DFT results

[transition-state theory with Eckart tunneling on PBE0-D3(BJ)//ωB97X-D3(BJ)] gas-phase abstraction Ir(MeCp)(chd) + H → Ir(cyclo[CH2CHCHCHCHCH])(MeCp) + H2, chd: 1,3-cyclohexadiene (remark: not checked against measurements): log10 of the rate constant in cm³ molecule⁻¹ s⁻¹ (100 °C, high-pressure limit) = -11.6, log10 of the rate constant in cm³ molecule⁻¹ s⁻¹ (200 °C, high-pressure limit) = -11.5, log10 of the rate constant in cm³ molecule⁻¹ s⁻¹ (300 °C, high-pressure limit) = -11.3, log10 of the rate constant in cm³ molecule⁻¹ s⁻¹ (400 °C, high-pressure limit) = -11.2
[r²SCAN+rVV10] amorphous SiO2 with 1.4 free OH per nm², etch step (*O)SiF3 + HF(g) + H2O(g) → *OH + H2O(g) + SiF4(g) (HF breaking the last Si-O back bond, with H2O as the proton's relay; once the site has reacted with 2 HF), at the Si that starts bonded to F at 1.56, F at 1.57, F at 1.58 and O at 1.59 Å, whose 1.59 Å bond breaks, 1.45 nm² cell (remark: this method missed its lab check on barriers; a higher saddle may lie on the way; one patch of a glass that a learned potential made; one site of one small amorphous model; the saddle covers only a later part of the step; the saddle covers only part of the step; the surface is metastable, as it has a lower form): reverse barrier (from the adsorbed products) = 0.42 eV
[RPBE ΔSCF on r²SCAN+rVV10 geometries] bare (0001)-oriented ruthenium surface, C atom (bonded to H and 2 C, and to Ru of the surface) of intact adsorbed acetylacetone (enol), coverage 0.99 per nm² (remark: not checked against measurements): core-level C 1s binding-energy shift (relative to C bonded to H and 2 C in gaseous Hacac, after adding the adsorbate-free surface's work function) = -0.77 eV
[HSE06 on r²SCAN+rVV10 geometries] wurtzite Al0.67Sc0.33N doped with 4.17% B on the cation sites, stress-free, one quasi-random Al30Sc16B2N48 cell, lowest unconstrained path found for polarization reversal in 48 formula units (remark: not checked against measurements): switching barrier = 45.4 meV per formula unit
[PBEsol on r²SCAN+rVV10 geometries] freestanding (0001)-oriented α-Al2O3 (corundum structure, R-3c) film 8 cation layers thick, indexed on a 4.8 × 4.8 × 13.0 Å cell, with 2 HF taken up on each face per 20 Å² cell (remark: not checked against measurements; sensitive to the arrangement of H): magnitude of the difference between its faces' vacuum levels = 1.47 eV
[scalar-relativistic CCSD(T)] single gas-phase pair of neutral Na and Lu atoms, lowest electronic state found, relative to the separate atoms (remark: not checked against measurements): interaction energy (2 Å apart) = 2.969 eV, interaction energy (2.2 Å apart) = 1.732 eV, interaction energy (2.4 Å apart) = 0.998 eV, interaction energy (2.6 Å apart) = 0.394 eV, interaction energy (2.8 Å apart) = -0.056 eV, interaction energy (3 Å apart) = -0.290 eV
[r²SCAN+rVV10 with PBEsol's Born charges and ε∞] perovskite BaZrO3 with 1 Ca for Ba in 8 formula units, stress-free, space group Pm, pseudocubic axes a ≤ b ≤ c, single domain at 0 K and fixed strain (remark: not checked against measurements; the cell is polar, so this may be a frozen ferroelectric's response): permittivity between fields of ±1 MV/cm (along a) = 47.0, polarization induced by 1 MV/cm (along a) = 4.07 μC/cm², energy density stored at 1 MV/cm (along a) = 2.04 J/cm³
[r²SCAN+rVV10] Ti single atom on defective free-standing 1H-WS2 monolayer with a four-atom vacancy (1 W + 3 neighbouring S) cut from the upper side, at the transition state for passing through: deformation energy of the sheet = 1.73 eV
[a collision-limit estimate on PBE0-D3(BJ) with Lindemann falloff] gas-phase reaction Al(C2H5)2F → Al(C2H5)F + C2H5 (remark: not checked against measurements): log10 of an upper bound on the rate constant in s⁻¹ (300 °C, in 100 Pa of N2) = -8.0
[HSE06] cubic aluminum phosphide, O dopant on a P site (remark: this method missed its lab check on levels): emission width at 300 K (hole capture at charge 0) = 0.40 eV
[DLPNO-CCSD(T)/CBS//B3LYP-D4 plus ωB97M-V/SMD solvation] HF + Ge(SiH3)2(OSiH3)2 → GeF(SiH3)(OSiH3)2 + SiH4 (in water), undissociated molecules at 1 mol/L in pure water, no explicit solvent (remark: checked against only a few measurements; the continuum hydrates HF too weakly): Gibbs energy of reaction at 25 °C = -59.7 kJ/mol
[r²SCAN+rVV10] SiH3(NMe2) adsorbed on bare AlN(10-10), coverage 1.08 per nm², reacted: split into SiC2H8N (on Al and N) and H (on Al), 1 Si-H bond opened (remark: not checked against measurements; other products may be lower): reactive adsorption energy from the gas (negative if exothermic) = -4.01 eV
[PBE0-D3(BJ)//ωB97X-D3(BJ)] gas-phase dissociative ionization e⁻ + WO2(OH)(OtBu) → WO2(OH)⁺ + OtBu + 2 e⁻ (remark: not checked against measurements): thermochemical threshold energy at 0 K = 13.86 eV
[r²SCAN] amorphous In-Ga-Zn oxide (In:Ga:Zn = 5:1:6), O atom (bonded to 2 In and 1 Zn; 3.16 Å from the defect) at an O vacancy holding one H (charge -1; as H on metal; the missing O was bonded to 1 In, 1 Ga and 2 Zn; nearest metals Zn at 2.0 Å, In at 2.1 Å, Zn at 2.3 Å, Ga at 2.4 Å and Zn at 2.9 Å) (remark: such values missed their lab check; a learned potential made the glass; it may ionize in a larger cell; metals trap two of the electrons, and in HSE06 such forms are almost never as stable as charge +1): quadrupole coupling C_Q of ¹⁷O = 4.08 MHz, field-gradient asymmetry η = 0.31
[r²SCAN] amorphous Ga-Zn oxide (Ga:Zn = 2:1), Zn atom (bonded to 4 O; 2.76 Å from the defect) at interstitial H (charge -1; as H on metal; nearest metals Zn at 1.6 Å, Zn at 1.7 Å, Zn at 2.4 Å, Zn at 2.8 Å and Ga at 3.5 Å) (remark: not checked against measurements; a learned potential made the glass; usually not the lowest form at this charge; includes a lasting rearrangement of the glass; without the cell's charged background, about 0.2 eV higher per unit of positive charge; with the core hole its sign may differ): initial-state Zn 1s binding-energy shift (relative to its element's mean in the defect-free film) = 0.26 eV, initial-state Zn 1s binding-energy shift (relative to the same atom without the defect) = 0.33 eV
[LAK with a full core hole on r²SCAN geometries] amorphous In-Ga-Zn-O (In:Ga:Zn = 3:1:2), O atom (of those within 4 Å) whose 1s level changes most at an O vacancy (charge 0) (remark: such values missed their lab check; a learned potential made the glass; some sites may ionize in a larger cell; some sites include a lasting rearrangement of the glass): shift of the centroid of the O K-edge absorption (relative to the same atom without the defect, mean over 14 sites) = -0.08 eV, shift of the centroid of the O K-edge absorption (relative to the same atom without the defect, lowest of 14 sites) = -0.43 eV, shift of the centroid of the O K-edge absorption (relative to the same atom without the defect, highest of 14 sites) = 0.37 eV, scatter (1σ) of the shift of the centroid of the O K-edge absorption (over 14 sites) = 0.24 eV